sphalerite-type AlN with Zn and Sn occupying 25% and 25% of the cation sublattice, respectively, relaxed lattice parameters and positions (zero stress), one Al24Zn12Sn12N48 SQS, no configurational averaging | HSE06 on r2SCAN+rVV10 geometries (remark: not checked against measurements) | ΔE_VBM with respect to the wurtzite phase (aligned at anion sites): -0.11 eV | CBO with respect to the wurtzite phase (anion-aligned, positive if higher than in wurtzite): -0.06 eV
zinc blende Zn0.67Mg0.33O with Sc on 4.17% of the cation sites and compensating vacancies on 2.08% of the cation sites, stress-free, one quasi-random Zn29Mg16Sc2O48 cell | HSE06 on r2SCAN+rVV10 geometries (remark: not checked against measurements) | ΔE_VBM with respect to the wurtzite phase (aligned at anion sites): 0.02 eV | CBO with respect to the wurtzite phase (anion-aligned, positive if higher than in wurtzite): -0.16 eV
layered hexagonal ZnO alloyed with Mn (33.3% of the cation sublattice), flat layers imposed, relaxed lattice parameters and positions (zero stress), one Zn32Mn16O48 SQS, no configurational averaging | HSE06 on r2SCAN+rVV10 geometries (remark: not checked against measurements; an electronic state is unsure) | ΔE_VBM with respect to the wurtzite phase (aligned at anion sites): 0.39 eV | CBO with respect to the wurtzite phase (anion-aligned, positive if higher than in wurtzite): 0.10 eV
layered hexagonal (held flat) AlN with Be on 16.7% of the cation sites and Sn on 16.7% of the cation sites, stress-free, one quasi-random Al32Be8Sn8N48 cell | HSE06 on r2SCAN+rVV10 geometries (remark: not checked against measurements) | ΔE_VBM with respect to the wurtzite phase (aligned at anion sites): 1.30 eV | CBO with respect to the wurtzite phase (anion-aligned, positive if higher than in wurtzite): 0.27 eV